DFT results

Calculations on the (11-20) face of YScInN₃ (P3m1) (8.4 Å thick film) with HSE yield a calculated energy band gap of 1.55 eV.
With r²SCAN, we obtain for Ga2Al2SbAs3 (Fmm2) a calculated energy band gap of 1.01 eV.